When the band of the Hf-N stretch of N bonded to two C and Hf (mixed with the rock of CH3 bonded to N; 2 modes per cell) at the reacting site after the step Si-H* + HfCp(NMe2)3 → Si-Hf(C5H5)(NMe2)2* + HNMe2 on H/Si(100)-(2×1) at 1 ML coverage (one H on each dimerized Si) (lateral cell size 1.2 nm²) is calculated with r2SCAN+rVV10 (remark: the product may have lower forms), the mean harmonic wavenumber weighted by IR intensity is 541 1/cm and the harmonic wavenumber with deuterium substituted for hydrogen is 479 1/cm. When gaseous TaBr4 (name: tantalum tetrabromide) is calculated with ωB97M-V//ωB97X-D3(BJ), the cation relaxation energy (E$_{relaxed}$ − E$_{neutral}$ geometry) is -0.32 eV and the energy of the relaxed anion relative to the anion at the neutral geometry is -0.28 eV. We ran r²SCAN on Al at the Σ9 (221)[1-10] symmetric tilt grain boundary in fcc Cu (substituting for Cu 1.6 Å from the boundary plane, one solute atom per 0.77 nm²) (remark: this method missed its lab check) and found that its segregation energy ΔE$_{seg}$ from a bulk Cu substitutional site (negative if bound) is -0.02 eV. When adsorbed HCHO on the silicon-terminated (210) surface of HfSi (indexed with b < c < a) is calculated with detailed balance with unit sticking on rev-vdW-DF2 (remark: this method missed its lab check on binding energies), the log10 of the thermal desorption rate constant k$_{des}$ in s⁻¹ at 200 °C is -2.4, the log10 of the thermal desorption rate constant k$_{des}$ in s⁻¹ at 300 °C is 1.0 and the log10 of the thermal desorption rate constant k$_{des}$ in s⁻¹ at 400 °C is 3.3. We ran ωB97X-D3(BJ) on the transition state of the gas-phase ligand exchange SiF4 + Al(C2H5)3 → SiF3CH2CH3 + Al(C2H5)2F (singlet path) and found that its r(Si–F) for the bond being broken is 1.66 angstrom, its Mayer bond index of the breaking Si···F bond is 0.85, its r(Al–C) for the bond being broken is 2.04 angstrom, its Mayer bond index of the breaking Al···C bond is 0.73, its Si-C distance (forming bond) is 2.42 angstrom and its Mayer bond order of the forming Si-C bond is 0.41. When a surface F atom (bonded to 2 Hf; 0.9 Å below the surface's top heavy atom; one of 9 alike) of fluorinated ($\bar{1}$11) face of monoclinic-phase HfO$_{2}$ carrying 18.3 fluorine atoms per square nanometer is calculated with r2SCAN on r2SCAN+rVV10 geometries (remark: the surface is metastable, as it has a lower form), the ground-state Bader charge of F is -0.72 e, the Bader charge on F in the core-hole state, including the charge of the hole is -0.01 e and the difference between the highest and lowest initial-state F 1s shifts of like atoms is 0.50 eV. When Al-decorated Σ7 (21$\bar{3}$0)[0001] STGB of HCP Ru (occupying Ru lattice sites, 1.64 solutes per nm²) is calculated with r²SCAN, the minimum Al-Ru distance is 2.66 angstrom, the Bader charge of the Al solute is 1.71 e and the additional expansion perpendicular to the boundary plane vs. the clean boundary is 0.03 angstrom. When the gas-phase reaction Al(C2H5)2(dmap) → Al(C2H5)(dmap) + C2H5 (dmap: 1-dimethylamino-2-propoxide) is calculated with ωB97M-V//PBE0-D3(BJ) (remark: not checked against measurements), the enthalpy change for the reaction at 298 K is 351.9 kJ/mol. We ran r2SCAN+rVV10 on the reaction C3H9Si* + NH3 → C3H11NSi + H* at a full inhibitor layer of (dimethylamino)trimethylsilane (bound by SiMe3(NMe2) + H* → SiC3H9* + C2H7N; 0.7 per nm²) on methylated a-SiO$_{2}$ representing SiOCH, with surface densities of 2.8 nm⁻² for Si-CH$_{3}$ and 1.4 nm⁻² for OH (lateral cell area: 1.45 nm²) (remark: one patch of a glass that a learned potential made; the slab may have a lower form) and found that its d$_{TS}$(Si–N) of the bond formed in the reaction is 1.90 angstrom, its d$_{TS}$(H–O) of the bond formed in the reaction is 1.83 angstrom, its d$_{TS}$(N–H) of the bond cleaved in the reaction is 1.03 angstrom, its d$_{TS}$(Si–O) of the bond cleaved in the reaction is 2.32 angstrom, its TS imaginary frequency (lower bound) is 120 1/cm and its ΔZPE‡ relative to the separated reactants is 0.13 eV. We ran HSE06 on V_O in a-In-Zn-O (In:Zn = 2:1) (Fermi level at the conduction band edge, relative to ½O$_{2}$) (remark: a learned potential made the glass; not checked against measurements) and found that its std. dev. of formation energy over sites, q = +2 is 0.48 eV. We ran r2SCAN+rVV10//rev-vdW-DF2 on the reaction Mo(N(CH3)2)2* → Mo(CH3NCH2)(N(CH3)2)* + H* on Si-terminated Mo3Si(110) (remark: the same calculation in rev-vdW-DF2 missed its lab check; the barrier may be too low, as DFT didn't follow the whole path) and found that its activation energy from the adsorbed reactant is 1.01 eV. When C in Fd-3m (in biaxial tension in (111), equal strains in the plane, free along its normal) is calculated with r²SCAN, the out-of-plane strain at 0.8% biaxial strain is -0.1 %, the out-of-plane strain at 2% biaxial strain is -0.2 %, the out-of-plane strain at 4% biaxial strain is -0.3 %, the out-of-plane strain at 6% biaxial strain is -0.5 %, the out-of-plane strain at 8% biaxial strain is -0.6 % and the out-of-plane strain at 10% biaxial strain is -0.8 %. We ran RPBE//rev-vdW-DF2 on the dissociation of adsorbed SiHN(CH$_{3}$)$_{2}$ into adsorbed N(CH$_{3}$)$_{2}$ and SiH on the Si-terminated Mo$_{5}$Si$_{3}$(110) surface (remark: not checked against measurements) and found that its Δ$_{r}$E for separately adsorbed species is 0.06 eV. When Si–C scission (cluster: Si(OH)F$_{2}$-CH$_{3}$, model for: low-k OSG, etchant: HF, solvent: water) (microsolvated by 3 extra waters, 1 mol/L etchant, associative route) is calculated with DLPNO-CCSD(T)/CBS//B3LYP-D4 plus ωB97M-V/SMD solvation (remark: this method missed its lab check), the ΔG(separated reactants → reactant complex) at 25 °C is 27.2 kJ/mol, the first transition-state Gibbs energy referenced to infinitely separated reactants (silicon–fluorine bond formation and 2 hydrogen transfers, 25 °C) is 62.7 kJ/mol, the Gibbs free energy of the intermediate (adduct) relative to the separated reactants at 25 °C is 26.1 kJ/mol, the Gibbs free energy of TS2 (Si–C bond cleavage with 2 H transfers) relative to the separated reactants at 25 °C is 156.2 kJ/mol and the relative free energy of the product complex (PC) at 25 °C, with the sum of the isolated reactants set to zero is -56.8 kJ/mol. When a C atom (bonded to O and Co; C-O 1.14 Å, C-Co 1.76 Å; one of 5 alike) of intact adsorbed dicobalt hexacarbonyl tert-butylacetylene on clean amorphous InGaZnO$_{4}$ surface (surface coverage 0.86 nm⁻²) is calculated with r2SCAN ΔSCF on r2SCAN+rVV10 geometries (remark: not checked against measurements; one small patch, and a learned potential made the glass; less sure, as electrons probably drifted into a level that the hole pulls down), the core-level C 1s binding-energy shift (relative to C bonded to O and Co in gaseous CCTBA) is -0.11 eV and the final-state (screening) part of the C 1s shift (relative to C bonded to O and Co in gaseous CCTBA) is -0.80 eV. When a Zn atom (bonded to 4 O; 2.80 Å from the defect) at interstitial H (charge -1; as H on metal; nearest metals In at 1.8 Å, Zn at 1.9 Å, In at 2.5 Å, In at 2.8 Å and Zn at 2.8 Å) in amorphous indium zinc oxide with an atomic In:Zn ratio of 1:1 is calculated with r²SCAN (remark: such values missed their lab check; a learned potential made the glass; usually not the lowest form at this charge), the C_Q (e²qQ/h) of ⁶⁷Zn is 11.2 MHz and the EFG asymmetry parameter η is 0.58. We ran TASK on an N vacancy near the interface of Si4O5N2 on Si(001) (3.4 Å into the amorphous Si4O5N2 from interface 1, at a site bonded to 3 Si) (remark: one site in one model; shallow levels aren't counted; the defect moves or rebonds away from this site; includes a wider rearrangement of the stack) and found that its most stable defect charge state with the Fermi energy at the top of the silicon valence band is 1 e and its defect charge state with the Fermi level at the Si conduction band edge is 0.00 e. When Pb on W's site in 2H-WS2 in P63/mmc is calculated with r2SCAN+rVV10 with HSE06 band edges (remark: such peaks were too low in GaN), the luminescence band maximum for radiative capture of a hole by the defect with charge -2 is 1.00 eV. When one H2O molecule in Ga$_{2}$O$_{3}$ in the amorphous state is calculated with transition-state theory on r2SCAN+rVV10 (remark: not checked against measurements; a learned potential made the glass; for the intact gas, which may also react with the glass; may be too low, as a cell with no path isn't counted; uncertain by an order of magnitude or more; a real film may be far more permeable; in some cells the gas reacts beyond the saddle, or one of the path's saddles is unconfirmed, so the barrier may be too low), the log10 of the permeability in mol/(m s Pa) (dilute gas, 25 °C, median from one cell) is -53.4, the log10 of the permeability in mol/(m s Pa) (dilute gas, 200 °C, median from one cell) is -39.8 and the log10 of the permeability in mol/(m s Pa) (dilute gas, 400 °C, median from one cell) is -32.9. We ran ωB97M-V//ωB97X-D3(BJ) on gaseous MoHF3 (name: trifluorohydridomolybdenum) (remark: the singlet is spin-contaminated, so the true gap is probably about twice this) and found that its ΔE$_{elec}$(singlet − triplet) is 0.39 eV. When an In atom (neighbours O at 2.08, 2.12, 2.13, 2.18 and 2.20 Å; nearest metal Zn at 3.04 Å; 4.82 Å from the defect) at an O vacancy (charge +1; the missing O was bonded to 2 In and 2 Zn; nearest metals In at 2.0 Å, Zn at 2.1 Å, In at 2.2 Å, Zn at 2.6 Å and Ga at 3.6 Å) in amorphous In-Ga-Zn oxide (In:Ga:Zn = 5:1:6) is calculated with HSE06 on r2SCAN geometries (remark: not checked against measurements; a learned potential made the glass; this method's Ga and In couplings were 30 to 70% too small in two measured radicals; the isotropic part lacks core polarization; this form is never the stable one in HSE06), the isotropic hyperfine parameter a for In-115 is 26.9 MHz, the smallest-magnitude principal value of the ¹¹⁵In hyperfine tensor is 25.7 MHz, the principal hyperfine parameter A$_{ii}$ of ¹¹⁵In (second largest in magnitude) is 25.7 MHz and the principal value of A(¹¹⁵In) with the largest magnitude is 29.4 MHz. We ran LAK on r2SCAN geometries on a Ga atom (neighbours O at 1.84, 1.85, 1.89, 1.95 and 2.28 Å; nearest metal Ga at 2.90 Å; 2.37 Å from the defect) at interstitial H (charge +1; as a hydroxyl; nearest metals Ga at 2.4 Å, Zn at 2.5 Å, Zn at 2.5 Å, Ga at 2.7 Å and Ga at 2.8 Å) in amorphous gallium zinc oxide with an atomic Ga:Zn ratio of 2:1 (remark: such values missed their lab check; a learned potential made the glass; the sign means little, as η is near 1) and found that its quadrupole interaction constant C_Q of the ⁷¹Ga nucleus is -17.0 MHz and its EFG asymmetry parameter η is 0.96. We ran scalar-relativistic CCSD(T) on an isolated pair of neutral Li and Cs atoms (lowest electronic state found, spin-unrestricted) (remark: unlike r2SCAN's) and found that its twice the total spin projection (2S_z) at 0.125 Å is 0.00, its twice the total spin projection (2S_z) at 0.15 Å is 0.00, its twice the total spin projection (2S_z) at 0.35 Å is 0.00, its twice the total spin projection (2S_z) at 0.4 Å is 0.00, its twice the total spin projection (2S_z) at 0.8 Å is 0.00 and its twice the total spin projection (2S_z) at 0.9 Å is 0.00. When the intermediate in the aqueous cleavage of the Ti-N bond of Ti(OH)3-NHTi(OH)3 (a cluster model of the oxidised surface of a nitride of Ti) by HF (3 further explicit waters, etchant at 1 mol/L, a path on which the metal first binds the new group; at this point: with the bond whole and a new group other than water on the metal) is calculated with ωB97M-V/SMD//B3LYP-D4, the Wiberg bond index (WBI) for the Ti-N bond to the departing group is 0.40, the charge of the central Ti in Knizia's intrinsic atomic orbital scheme is 1.42 e, the IAO partial charge of the leaving nitrogen atom is -0.94 e and the Ti-F Wiberg bond order (new bond) is 0.63. We ran harmonic transition-state theory on optB88-vdW//rev-vdW-DF2 on SiICH$_{2}$CHCH$_{2}$* → CH$_{2}$CHCH$_{2}$* + SiI* on Si-terminated PtSi(011) (lattice parameters b < a < c) (remark: the same calculation in rev-vdW-DF2 missed its lab check on barriers) and found that its log10 k$_{f}$(200 °C) in s⁻¹ is 7.9, its log10 k$_{f}$(300 °C) in s⁻¹ is 9.0, its log10 k$_{f}$(400 °C) in s⁻¹ is 9.8 and its lg(k$_{rev}$/s⁻¹) at 300 °C, site-normalised, unit coverages is 11.0. We ran transition-state theory on ωB97M-V//r2SCAN+rVV10 on the reaction N-AlMeCl* + NH3 → N-AlCl(NH2)* + CH4 (co-reactant's ligand exchange; following N-H* + AlMe2Cl → N-AlMeCl* + CH4; the grafted Al is bonded to one N and one NH2 of the surface) on AlN(10$\bar{1}$0) with full NH$_{2}$ coverage of the surface Al sites and full H coverage of the surface N sites (one per site) (0.93 nm² slab cell) (remark: r2SCAN+rVV10 missed its lab check on barriers) and found that its log10(k/s⁻¹) from the adsorbed state at 300 °C is -1.9 and its log10(k/s⁻¹) from the adsorbed state at 400 °C is 0.4. When zinc-blende InAs in F-43m is calculated with r2SCAN + 3- and 4-phonon and isotope scattering (remark: not checked against measurements; the host's gap nearly or wholly closes in this functional), the average phonon scattering rate at 0.5 THz and 300 K is 2.7 ns⁻¹, the average phonon scattering rate at 1 THz and 300 K is 5.0 ns⁻¹, the average phonon scattering rate at 1.5 THz and 300 K is 29 ns⁻¹ and the average phonon scattering rate at 2 THz and 300 K is 100 ns⁻¹. We ran r2SCAN+rVV10 on an unsupported (100) nanosheet comprising 6 cationic layers of antipolar Pbca-ZrO$_{2}$ (planes indexed using lattice constants 10.1, 5.3, 5.1 Å, surface oxygen replaced by NH, 1 on each face of the 27 Å² cell) (remark: not checked against measurements) and found that its ECoN in cation layer 1 from the surface (mean of both sides) is 5.0, its ECoN in cation layer 2 from the surface (mean of both sides) is 6.0 and its ECoN in cation layer 3 from the surface (mean of both sides) is 6.8. We ran r2SCAN-D4/SMD//B3LYP-D4 on OH⁻ attack in aqueous solution that breaks the Si–Si bond of Si(OH)-Si below the dimer of a nine-atom Si(100) cluster passivated with hydrogen (microsolvated by 3 extra waters, 1 mol/L etchant, associative route) (remark: this method missed its lab check) and found that its ΔG‡(25 °C, largest rise from reactants or any earlier minimum) is 57.0 kJ/mol and its base-10 logarithm of the per-bond Eyring rate in s⁻¹ at 25 °C and an etchant concentration of 1 mol L⁻¹ is 2.8. When an O atom (bonded to 1 In and 2 Ga; 3.76 Å from the defect) at an O vacancy (charge +2; the missing O was bonded to 3 In and 1 Ga; nearest metals In at 2.2 Å, Ga at 2.3 Å, In at 2.5 Å, In at 2.6 Å and Ga at 3.8 Å) in amorphous In-Ga oxide (In:Ga = 1:1) is calculated with HSE06 on r2SCAN geometries (remark: such values missed their lab check; a learned potential made the glass), the nuclear quadrupole coupling constant C_Q of ¹⁷O is 5.00 MHz. We ran PBEsol on pyrite-type NiAs$_{2}$ (r2SCAN lattice parameters and atomic positions) and found that its v$_{F}$ (Fermi-surface average) is 4.31 ×10⁵ m/s. We ran r2SCAN+rVV10 on SiCl$_{2}$ adsorbed on the clean C54 TiSi$_{2}$(001) surface (molecular adsorption, coverage 0.64 nm⁻²) (remark: not checked against measurements; the thin slab distorts; the surface is metastable, as it has a lower form; at best metastable, as a reacted form is lower in r2SCAN+rVV10) and found that its ΔE$_{ads}$ (negative means binding) is -3.15 eV.